Formula	System	Theory	Remark	Result
(101) surface of α-cristobalite SiO2 with 4.9 Q³ silanols per nm²	reaction O-AlMeCl* + H → O-AlCl* + CH4 (ligand's removal by a hydrogen atom; following O-H* + AlMe2Cl → O-AlMeCl* + CH4; the grafted Al is bonded to one O and one OH of the surface), lateral cell size 1.63 nm²	r2SCAN+rVV10	-	post-reaction HOMO level of the slab relative to E_vac (any gaseous by-product removed) -5.01 eV; lowest unoccupied eigenvalue of the final-state slab (E_vac = 0, any gas-phase product removed) -2.72 eV; outward dipole of the supercell after the reaction and removal of any gaseous by-product, minus that of the pre-reaction surface -0.03 e Å
hydrogen-passivated Si(100)-2×1 surface with one hydrogen atom on each dimer atom	etch step H(g) → H (on the site's neighbour Si), with none of the surface's bonds parted, though Si-Si is stretched to 2.9 Å (the first reaction of H• near the C-Si back bond of (*Si)2(*SiH)CH; C in place of the reacting Si atom), 1.18 nm² slab model	r2SCAN+rVV10	its k-points omit Γ, so the gap may be too wide	vacuum-aligned HOMO level of the starting slab -5.20 eV; slab LUMO energy vs. vacuum before the reaction step -3.55 eV
amorphous Si3N4 with 4.3 NH2 and 4.3 NH per nm²	etch step (*N)2SiF2 + HF(g) → (*N)SiF3 + *NH (HF breaking the Si-N back bond; once the site has reacted with 1 HF), at the Si that starts bonded to F at 1.59, F at 1.60, N at 1.72 and N at 1.73 Å, whose 1.72 Å bond breaks, 1.16 nm² cell	r2SCAN+rVV10	one patch of a glass that a learned potential made; one site of one small amorphous model; the surface is metastable, as it has a lower form	vacuum-aligned HOMO level of the starting slab -5.00 eV; slab LUMO energy vs. vacuum before the reaction step -1.09 eV; difference in outward supercell dipole between the transition state and the starting surface (TS minus surface) -0.33 e Å; Hirshfeld charge on the reacting N atom at the transition state -0.28 e
chlorine-passivated Ge(100)-2×1 surface with one chlorine atom on each dimer atom	etch step (*Ge)2GeCl2 + H2O(g) → (*Ge)GeCl2(OH) + *GeH (H2O breaking the Ge-Ge back bond; once the site has reacted with 1 Cl2), 1.28 nm² slab model	r2SCAN+rVV10	includes the strain of a crowded layer; its k-points omit Γ, so the gap may be too wide	vacuum-aligned HOMO level of the starting slab -6.42 eV; slab LUMO energy vs. vacuum before the reaction step -5.13 eV